Calculated properties

We ran a collision-limit estimate on ωB97M-V//PBE0-D3(BJ) on the gas-phase reaction Ti(OEt)4 → Ti(OEt)3 + OEt (remark: not checked against measurements; unsure, as CCSD(T) disagrees) and found that its upper bound on log10(k∞/s⁻¹) at 200 °C is -20.4, its upper bound on log10(k∞/s⁻¹) at 300 °C is -13.1 and its upper bound on log10(k∞/s⁻¹) at 400 °C is -7.9.

When the gas-phase reaction GeH3(SMe) → GeH3 + SMe is calculated with a collision-limit estimate on r²SCAN-D4//PBE0-D3(BJ) (remark: not checked against measurements), the upper bound on log10(k∞/s⁻¹) at 200 °C is -14.6, the upper bound on log10(k∞/s⁻¹) at 300 °C is -8.9 and the upper bound on log10(k∞/s⁻¹) at 400 °C is -5.0.